{"formula": "transition state 2 in the aqueous-phase scission of the In-O bond of In(OH)F(H2O)-OIn(OH)2(H2O), a cluster model of In2O3, by intact-O-O H2O2", "case": "3 further explicit waters, etchant at 1 mol/L, a path on which the metal first binds the new group; at this point: In-O breaks", "xc": "ωB97M-V/SMD//B3LYP-D4", "In-O Wiberg bond order (bond to the leaving group)": 0.07, "intrinsic atomic orbital charge on the central In [e]": 1.62, "intrinsic atomic orbital charge on the leaving O [e]": -0.91}
{"formula": "aqueous species In(OH)2(H2O)–OIn(OH)2(H2O)", "case": "reactant, before attack at the bond written as a dash", "xc": "ωB97M-V/SMD//B3LYP-D4", "In-O Wiberg bond order (bond to the leaving group)": 0.38, "intrinsic atomic orbital charge on the central In [e]": 1.66, "intrinsic atomic orbital charge on the leaving O [e]": -0.91, "HOMO energy [eV]": -10.600, "LUMO energy (may be a diffuse state) [eV]": -0.136}